Simulation summary

* rhombohedral lutetium(III) bromide (R-3): r²SCAN+rVV10 energy above the hull (EAH) 0.0 meV per atom, cohesive energy per atom 4.32 eV/atom, ρ 5.31 g/cm3; vs measured: density = 5.17 g/cm³ (rhombohedral)
* Ga4NbO8 (C2/m): DFT-r2SCAN energy above the hull (EAH) 32 meV per atom, cohesive energy per atom 5.34 eV/atom, ρ 5.56 g/cm3